reaction [Cu(H2O)4]⁺ + NH3 ⇌ [Cu(NH3)(H2O)2]⁺ + 2 H2O in water / DLPNO-CCSD(T)/CBS//B3LYP-D4 plus ωB97M-V/SMD solvation with no outer waters (remark: the same calculation in ωB97M-V/SMD missed its lab check; the method's mean absolute error on like measurements is 9.5 log units) / binding constant expressed as log10 K at 25 °C 11.9